HSEsol gives ordered AlSb$_{0.5}$P$_{0.5}$ [No. 122] a total magnetic moment per atom of 0.00 Bohr magnetons per atom.

DFT-HSE06 gives Ni$_{16}$Ti$_{7}$GeO$_{32}$ [No. 215] (remark: the magnetic order is undecided) a total magnetic moment per atom of 0.00 Bohr magnetons per atom.

DFT-r2SCAN predicts that Zr$_{15}$ReO$_{32}$ [No. 1] (remark: the magnetic order is undecided) has a total magnetic moment per atom of 0.06 Bohr magnetons per atom.

rev-vdW-DF2 gives Ba$_{4}$O$_{3}$ [No. 166] a total magnetic moment per atom of 0.00 Bohr magnetons per atom.

DFT-r2SCAN gives CaZr$_{2}$Rh$_{3}$ [No. 123] a total magnetic moment per atom of 0.00 Bohr magnetons per atom.

DFT-r2SCAN predicts that Ba$_{24}$Sr$_{11}$ZrO$_{36}$ [No. 47] has a total magnetic moment per atom of 0.00 Bohr magnetons per atom.

DFT-r2SCAN predicts that Ti6PtSb [Pm-3] (remark: the magnetic order is undecided) has a total magnetic moment per atom of 0.00 Bohr magnetons per atom.

rev-vdW-DF2 gives SiS2 [P21/c] a total magnetic moment per atom of 0.00 Bohr magnetons per atom.